Calculated properties

Task: estimate the scalar-relativistic LDA result for the F + Au system (two neutral atoms in free space) (lowest electronic state found, classical scattering by the repulsive part of the potential, by centre-of-mass energy) (remark: not checked against measurements).
Answer: σm at 100 eV 3.16 Å², σm at 300 eV 1.96 Å², σm at 1000 eV 1.03 Å² and σm at 3000 eV 0.510 Å²